DFT results

crystal	space group	theory	highest phonon energy ħω_max [meV]
full-Heusler Ni2ScSn	-	r²SCAN	32
monoclinic B3Ni4	-	GGA-PBEsol	91
WN (tungsten mononitride)	No. 221	PBEsol+SOC	100
BLaNi4	No. 191	r²SCAN	72
NbAs	P-6m2	r²SCAN	36
SrPtIn2	Cmcm	r²SCAN	20
AlPtTm	No. 62	r²SCAN	38
LaAu2	P6/mmm	r²SCAN	19
NiSiTh	No. 109	PBEsol+SOC	46
CuGa4RhSc2	No. 38	r²SCAN	33
As3Rh4Sr2Zn	No. 115	r²SCAN	29
CoNiSi4	No. 166	r²SCAN	54
Bi2Tl	No. 191	PBEsol+SOC	10
Sc5AsS4	Immm	r²SCAN	39
Ti3P-type SiTa3	-	GGA-PBEsol	53
Nb5Ni4P4	I4/m	r²SCAN	54